Calculated properties

Formula	Case	Theory	W-Al distance (additional bond between the two reactants) [Å]	W-Al Mayer bond order (additional bond between the two reactants)	W-H distance (additional bond between the two reactants) [Å]	W-H Mayer bond order (additional bond between the two reactants)	F-Al distance (additional bond between the two reactants) [Å]	F-Al Mayer bond order (additional bond between the two reactants)
the product complex of the gas-phase ligand exchange WH(O)F3 + AlH3 → WH2(O)F2 + AlH2F	singlet	ωB97X-V	2.96	0.19	1.78	0.68	1.73	0.79